Computed values

Compound & Symmetry & System & expt. & Functional & Remark & Result \\
\hline
CoNi$_3$ & P6$_3$/mmc, #194 & - & - & r²SCAN & - & ΔH$_f$ 0.0 eV per atom \\
AlGaS$_4$Sr & I222, #23 & - & - & HSE06 & doubtful: two programs disagree under PBEsol & average distance between Ga and its 4 nearest neighbours 2.285 Å \\
Rh$_3$SiZr$_2$ & R$\bar{3}$m, #166 & - & - & WC & - & DOS near E$_F$ (about ±0.4 eV) 0.730 states/eV per atom \\
Ag$_4$Cu$_3$ & I4mm, #107 & neutral interstitial O, 35-atom supercell & - & r²SCAN & - & DOS near E$_F$ (about ±0.4 eV) 0.250 states/eV per atom \\
Al$_5$IrNiRu$_3$ & P4mm, #99 & Fe substitutional on Ni, 1/4 substitution & - & r²SCAN & - & DOS near E$_F$ (about ±0.4 eV) 0.441 states/eV per atom; spin polarisation near the Fermi level -2.50 % \\
D022 MoNi$_3$ & - & (100) surface, d$_{slab}$ = 5.3 Å & - & PBEsol & - & computed E$_{gap}$ 0.0 eV \\
O$_8$SiTi$_3$ & P2/m, #10 & - & - & DD-RSH-CAM & - & computed largest spacing between adjacent energy levels near the Fermi level 4.102 eV; computed E$_{gap}$ (HOMO-LUMO) 4.102 eV \\
AsBiP$_2$Sb$_2$Sc$_6$ & C2/m, #12 & - & - & SCAN & doubtful: it includes the strain energy of another functional's geometry & mixing energy relative to Sc$_6$As$_3$Sb$_2$Bi and Sc$_6$P$_3$Sb$_2$Bi in the C2/m structure 3.546 meV/atom \\
BiNb$_5$ & Cmmm, #65 & (100) surface, d$_{slab}$ = 4.6 Å & - & AM05 & - & computed E$_{gap}$ 0.0 eV \\
C$_2$CuNZr$_4$ & R$\bar{3}$m, #166 & neutral C-on-N antisite, vs. pure elements, 32 atoms/cell & - & PBEsol & - & defect formation enthalpy ΔH$_f$ 1.8 eV \\
Zr4Ti3N7 & P-1 & neutral Zr vacancy (site 1 of 2), 28-atom cell & - & r²SCAN & - & mean outward displacement of first-shell atoms from the defect site 0.073 Å; max. displacement of host atoms 0.206 Å \\
CdHg$_2$Se$_3$ & Cc, #9 & - & - & WC & doubtful: it includes the strain energy of another functional's geometry & ΔH$_f$ -0.3 eV per atom \\
Zr4PtGa & I422 & - & - & rev-vdW-DF2 & - & DOS near E$_F$ (about ±0.4 eV) 1.091 states/eV per atom \\
Hf6PdIn2 & P-62m & neutral In-on-Hf antisite (13-fold site), 27-atom cell, from the pure elements & - & r²SCAN & - & defect formation enthalpy ΔH$_f$ 0.4 eV \\
VCr3 & P4/mmm & neutral V vacancy, 32-atom cell & - & PBEsol & - & DOS near E$_F$ (about ±0.4 eV) 0.793 states/eV per atom \\
AgTiZr & P4/nmm, #129 & (100) surface, d$_{slab}$ = 10.4 Å & - & HSE06 & doubtful: it includes the strain energy of another functional's geometry & surface formation energy 1.9 J/m² \\
ordered Ba$_{0.75}$Sr$_{0.25}$Po & Pm$\bar{3}$m, #221 & - & - & r²SCAN & - & cell volume per atom 45 Å3/atom \\
MgB & R-3m & (11-20) surface, 7.8 Å film & - & HSE06 & doubtful: it includes the strain energy of another functional's geometry & surface formation energy 1.7 J/m² \\
CoOsV$_2$ & P4/mmm, #123 & - & - & LDA & doubtful & E$_{MCA}$ (positive: easy axis, negative: easy plane) 0.008 meV/atom; magnetocrystalline anisotropy constant K (K > 0 for an easy axis) 0.104 MJ/m³ \\
CaSe$_4$Y$_2$ & Imma, #74 & (110) surface, d$_{slab}$ = 11.6 Å & - & r²SCAN & - & electron affinity 3.5 eV \\
Co2Al5 & P63/mmc & - & formation enthalpy = -70 kcal/mol (hexagonal) & r²SCAN+rVV10 & - & ΔH$_f$ -0.4 eV per atom \\
AsGa$_2$In$_3$Sb$_4$ & Cm, #8 & (010) surface, d$_{slab}$ = 8.9 Å & - & PBEsol & - & surface formation energy 0.5 J/m² \\
akimotoite (MgO$_3$Si) & - & Au substitutional on Si, 12.5% Au substitution & undoped MgO3Si (enstatite, Pbca): band gap = 8.8 eV (300 K, normal-incidence specular reflectance) & HSE06 & - & computed largest spacing between adjacent energy levels near the Fermi level 2.912 eV; computed E$_{gap}$ (HOMO-LUMO) 2.223 eV; cell spin magnetic moment 1 μ_B; maximum local spin moment 0.390 μ_B \\
Cu$_3$MoTe$_4$ & P$\bar{4}$3m, #215 & neutral native Cu interstitial, 32-atom supercell & - & r²SCAN+SOC & - & DOS near E$_F$ (about ±0.4 eV) 0.708 states/eV per atom \\
Sb4S2SeTe3 & Cm & sheet, 3 layers & - & PET-OMAD-S+D3(BJ) (machine-learned potential) & - & cleavage energy E$_{cl}$ 0.8 J/m² \\
PbPo & Fm$\bar{3}$m, #225 & neutral interstitial H, 32-atom supercell & - & r²SCAN & - & computed largest spacing between adjacent energy levels near the Fermi level 0.525 eV; computed E$_{gap}$ (HOMO-LUMO) 0.000 eV \\
Hf$_5$N$_6$Ti & P2/m, #10 & neutral Hf vacancy (site 2 of 3), vs. pure elements, 24 atoms/cell & - & HSE06 & doubtful: it includes the strain energy of another functional's geometry & defect formation enthalpy ΔH$_f$ 1.7 eV \\
Al$_4$BaPbS$_8$ & P422, #89 & - & - & PET-MAD-S 1.6 (machine-learned potential) & - & cell volume per atom 25 Å3/atom \\
Co$_5$Fe & P4/mmm, #123 & - & - & rev-vdW-DF2 & - & DOS near E$_F$ (about ±0.2 eV) 1.101 states/eV per atom; spin polarisation near the Fermi level -63.06 %; maximum local spin moment 2.397 μ_B \\
Ag$_2$BaCaF$_2$STe & Imm2, #44 & - & - & r²SCAN & doubtful: the cell and its end members may not have kept one structure & mixing energy relative to BaCaAg$_2$Te$_2$F$_2$ and BaCaAg$_2$S$_2$F$_2$ in the P4mm structure 23.91 meV/atom \\
Ag$_2$Cu$_3$NiSn$_2$ & Pmm2, #25 & neutral Ni-on-Ag antisite, 32-atom supercell & - & HSE06 & - & DOS near E$_F$ (about ±0.4 eV) 0.291 states/eV per atom \\
1T-NbSe$_2$ & - & Sb substitutional on Nb, 1/9 substitution & - & r²SCAN & - & DOS near E$_F$ (about ±0.4 eV) 0.452 states/eV per atom \\